First-principles data

crystal  space group  system  method  remark  E_bind (> 0 attractive, < 0 repulsive) [eV]
hexagonal ruthenium (Ru)  P63/mmc, hexagonal  H-N interstitial pair, 96-site supercell, H–N distance 2.75 Å, 2 shared host neighbors, H coordinated by 6 Ru and N by 6 Ru  r2SCAN  not checked against measurements  -0.089
Mo  Im-3m  H-H pair (interstitial H), 108-site supercell, 1.87 Å apart, sharing 2 host neighbours, each H beside 4 Mo  RPBE on rescaled r2SCAN geometries  not checked against measurements  -0.103